Formula & System & Method & Remark & Log10 of the rate of crossing the barrier in s⁻¹ (from the gas at 1 Torr, per free site, 25 °C) & Log10 of the rate of crossing the barrier in s⁻¹ (from the gas at 1 Torr, per free site, 250 °C) & Log10 of the rate of crossing the barrier in s⁻¹ (from the gas at 1 Torr, per free site, 600 °C) & Log10 of the rate constant of crossing the barrier in s⁻¹ (from the adsorbed state, 25 °C) & Log10 of the rate constant of crossing the barrier in s⁻¹ (from the adsorbed state, 250 °C) \\
\hline
F-terminated Si(100)-(2×1) (one F per dimer atom) & etch step (*Ge)(*Si)SiF2 + HF(g) → (*Ge)SiF3 + *SiH (HF breaking the Si-Si back bond; once the site has reacted with 1 F2; Ge in place of one of the site's Si neighbours), 1.18 nm² supercell & transition-state theory on HSE06-D3(BJ)//r2SCAN+rVV10 & r2SCAN+rVV10 missed its lab check on barriers & -17.5 & -8.8 & -4.0 & -11.3 & -1.2 \\